[GAM] BaSr (P-6m2): volume = 61 Å³ per atom
[PET-MAD-S 1.6 (machine-learned potential)] monoclinic MgZn5S4Te2 (Cm): volume = 23 Å³ per atom
[LAK] tetragonal indium gallium nitride In3GaN4 (P-4m2): volume = 15 Å³ per atom
[PET-OMAD-S (machine-learned potential)] rhombohedral cadmium zinc sulfide Cd2Zn3S5 (R3m): volume = 21 Å³ per atom